{"formula": "tetragonal AuPdTaTi", "sg": "P4mm", "xc": "DFT-r2SCAN", "PDOS(E_F) of titanium 3d orbitals per eV per atom of Ti": 0.56, "PDOS(E_F) of tantalum 5d orbitals per eV per atom of Ta": 0.45, "PDOS(E_F) of palladium 4d orbitals per eV per atom of Pd": 0.12, "PDOS(E_F) of gold 5d orbitals per eV per atom of Au": 0.048}
{"formula": "tetragonal InBO2", "sg": "P41", "xc": "DFT-r2SCAN", "C11 [GPa]": 24.8, "C12 [GPa]": 11.4, "C13 [GPa]": 21.6, "C33 [GPa]": 90.6, "C44 [GPa]": 21.0, "C66 [GPa]": 13.4}